Calculated properties

[SG4] kesterite BeCu2SnSe4: theoretical gap between the highest occupied and lowest unoccupied levels = 0.191 eV
[r2SCAN+rVV10] tetragonal CoCuIn2 in #123, neutral Co vacancy, simulation box of 32 atoms: DOS within ~0.4 eV of E_F = 0.359 states/eV per atom, degree of spin polarisation around E_F = -3.89 %, largest on-site spin moment = 1.364 Bohr magnetons
[DFT (PBEsol)] hexagonal CoNiCu2 in #187: DOS within ~0.4 eV of E_F = 1.015 states/eV per atom, degree of spin polarisation around E_F = -48.52 %, largest on-site spin moment = 1.589 Bohr magnetons
[r2SCAN meta-GGA] hexagonal Ag2In in #187, Al substituting for In (site 1 of 3), 1 out of 16 (remark: doubtful): DOS within ~0.4 eV of E_F = 0.244 states/eV per atom
[PBEsol+DMFT] orthorhombic Ta2Ti3C5 in #71, (001) facet, 7.7 Å thick: largest local d moment surviving at long times in the paramagnet = 0.085 Bohr magnetons, maximum short-time (τ = 0) d-shell moment = 1.530 Bohr magnetons, quasiparticle mass enhancement 1/Z = 1.084
[HSE06 hybrid DFT] tetragonal CaNi2Ga2 in #139, neutral Ca vacancy, simulation box of 25 atoms: DOS within ~0.4 eV of E_F = 0.421 states/eV per atom
[AM05] hexagonal Cu3Zn in #194, (10-10) facet, 8.8 Å thick: DOS within ~0.2 eV of E_F = 0.338 states/eV per atom
[PET-OMat-S (machine-learned potential)] WCr8 in I4/mmm: G_Hill = 117.8 GPa, Young's modulus (Voigt–Reuss–Hill average) = 299.2 GPa, second-order elastic constant C11 = 418.0 GPa, second-order elastic constant C12 = 114.1 GPa, second-order elastic constant C13 = 116.2 GPa, second-order elastic constant C33 = 420.7 GPa